DFT results

We ran r²SCAN+rVV10 on a Wulff-shaped particle of cubic P-43m ZrO2 (bare, from bulk and surface energies alone) (remark: this method missed its lab check; rests on films that keep their phase only while their symmetry is held; rough under about 2 nm) and found that its equivalent sphere diameter below which it is more stable than the monoclinic (P21/c) phase (at that phase's density) is 1.2 nm.